[anisotropic Eliashberg theory in PBEsol] RaAg₂ (I4₁/amd): superconducting critical temperature Tc (anisotropic Migdal–Eliashberg) = 0.0 K
[anisotropic Eliashberg theory in PBEsol] BaCu₂Ga (P6₃/mmc): superconducting critical temperature Tc (anisotropic Migdal–Eliashberg) = 1.8 K